We ran SCAN on Ta3C2 [#194] (remark: doubtful: it includes the strain energy of another functional's geometry) and found that its formation energy is -0.37 eV/atom.

When AlNbO4 [Cmmm] is calculated with LDA, the formation energy is -3.21 eV/atom.

We ran revPBE on PbRuO3 [#140] (remark: doubtful: it includes the strain energy of another functional's geometry) and found that its formation energy is -0.79 eV/atom.

We ran MACE-MPA-0 (machine-learned potential) on Ba3BAsO3 [#194] and found that its formation energy is -2.38 eV/atom.

When CoCd2 [#70] is calculated with PW91 (remark: doubtful: it includes the strain energy of another functional's geometry), the formation energy is 0.20 eV/atom.

We ran r²SCAN on GeSi5 [#156] and found that its formation energy is 0.01 eV/atom.

When BaGe [Cmcm] is calculated with GGA-PBE (remark: doubtful: it includes the strain energy of another functional's geometry), the formation energy is -0.59 eV/atom.

We ran GGA-PBE on AgMo3 [P4/mmm] (remark: doubtful: it includes the strain energy of another functional's geometry) and found that its formation energy is 0.43 eV/atom.

When ordered Ti0.75Zr0.25O2 [#65] is calculated with PW91 (remark: doubtful: it includes the strain energy of another functional's geometry), the formation energy is -3.13 eV/atom.

When GeSnO4 [P-421m] is calculated with GGA-PBE, the formation energy is -1.43 eV/atom.

We ran SevenNet-l3i5 (machine-learned potential) on Sn2GeS3 [#164] and found that its formation energy is -0.34 eV/atom.

When FeCo2Pt [#12] is calculated with PET-OMat-S (machine-learned potential), the formation energy is 0.05 eV/atom.

We ran r²SCAN on Li6SiMoO8 [Pm] (remark: doubtful: it includes the strain energy of another functional's geometry) and found that its formation energy is -2.49 eV/atom.

When In4Ga2P3As3 [#8] is calculated with GGA-PBEsol, the formation energy is -0.23 eV/atom.

When HfTa3C4 [#221] is calculated with GGA-PBE, the formation energy is -0.75 eV/atom.

When B4N3P [P3m1] is calculated with LDA, the formation energy is -1.08 eV/atom.